Simulation summary

Calculations on Ag2CdO4Pb (I-42m, no. 121) with r2SCAN yield a theoretical density of 7.318 g/cm3, a mean distance to the closest neighbouring atom of 2.165 Å, a unit-cell parameter a of 4.986 Å, a unit-cell parameter c of 10.94 Å and an avg. NN distance at the Ag site (4 neighbors) of 2.326 Å.

With r2SCAN, we obtain for Ti2GeSi3 (P4/nmm) a theoretical density of 4.799 g/cm3, a mean distance to the closest neighbouring atom of 2.653 Å, a unit-cell parameter a of 4.563 Å, a unit-cell parameter c of 8.399 Å and an avg. NN distance at the Ti site (10 neighbors) of 2.708 Å.

With r2SCAN, we obtain for AlAu2Ta (P6_3/mmc, no. 194) a theoretical density of 14.28 g/cm3, a mean distance to the closest neighbouring atom of 2.687 Å, a unit-cell parameter a of 4.351 Å, a unit-cell parameter c of 8.537 Å and an avg. NN distance at the Ta site (8 neighbors) of 2.868 Å.

With r2SCAN, we obtain for Ag2BiBr2I4Tl (P1, no. 1) a theoretical density of 5.564 g/cm3, a mean distance to the closest neighbouring atom of 2.856 Å, a unit-cell parameter a of 7.544 Å, a cell length b of 7.630 Å, a unit-cell parameter c of 8.373 Å and an avg. NN distance at the Ag site (6 neighbors) of 3.193 Å.

With PBEsol, we obtain for Eu4PdPt (C2/m, no. 12) a theoretical density of 7.851 g/cm3, a mean distance to the closest neighbouring atom of 2.863 Å, a unit-cell parameter a of 14.80 Å, a cell length b of 4.144 Å, a unit-cell parameter c of 7.171 Å and an angle between the a and c axes of the conventional cell of 119.0 degrees.

With r2SCAN, we obtain for Cd4PdY (F-43m, no. 216) a theoretical density of 8.432 g/cm3.

Calculations on HfN3TaZr (C2/c, no. 15) with r2SCAN yield a theoretical density of 11.98 g/cm3, a mean distance to the closest neighbouring atom of 2.228 Å, a unit-cell parameter a of 5.517 Å, a cell length b of 9.532 Å, a unit-cell parameter c of 5.504 Å and an angle between the a and c axes of the conventional cell of 109.3 degrees.

Calculations on ordered Zn0.5Cd0.5S0.25Te0.75 (C2, no. 5) with r2SCAN yield a theoretical density of 5.498 g/cm3, a mean distance to the closest neighbouring atom of 2.526 Å, a unit-cell parameter a of 13.57 Å, a cell length b of 6.190 Å, a unit-cell parameter c of 6.180 Å and an angle between the a and c axes of the conventional cell of 116.3 degrees.

Calculations on BeCd4SeTe4 (Imm2, no. 44) with HSE06 yield a theoretical density of 5.592 g/cm3, a mean distance to the closest neighbouring atom of 2.693 Å, a unit-cell parameter a of 4.395 Å, a cell length b of 4.424 Å, a unit-cell parameter c of 32.01 Å and an avg. NN distance at the Be site (4 neighbors) of 2.481 Å.

Calculations on BaCuSi2 (R-3m, no. 166) with r2SCAN yield a theoretical density of 4.974 g/cm3, a mean distance to the closest neighbouring atom of 2.645 Å, a unit-cell parameter a of 4.008 Å, a unit-cell parameter c of 18.50 Å and an avg. NN distance at the Cu site (6 neighbors) of 2.423 Å.

Calculations on ordered Mg0.5Hg0.5SnAs2 (I-4, no. 82) with r2SCAN yield a theoretical density of 5.639 g/cm3, a mean distance to the closest neighbouring atom of 2.624 Å, a unit-cell parameter a of 6.120 Å, a unit-cell parameter c of 11.98 Å and an avg. NN distance at the Hg site (4 neighbors) of 2.663 Å.

Calculations on SrNiLiGa (R3m) with r2SCAN yield a theoretical density of 4.442 g/cm3, a mean distance to the closest neighbouring atom of 2.615 Å, a unit-cell parameter a of 4.266 Å, a unit-cell parameter c of 15.86 Å and an avg. NN distance at the Li site (6 neighbors) of 2.570 Å.